Calculated properties

At the PBE level, the (11-20) facet of L11 CuNi (slab thickness = 3.8 Å) shows a spin polarisation near the Fermi level of -63.53 % and a largest atomic spin magnetic moment of 0.659 Bohr magnetons.
At the PBE level, the (001) surface of rock-salt MnO in Fm-3m (13.3 Å film) (remark: not the ground state) shows a spin polarisation near the Fermi level of 38.85 % and a largest atomic spin magnetic moment of 4.405 Bohr magnetons.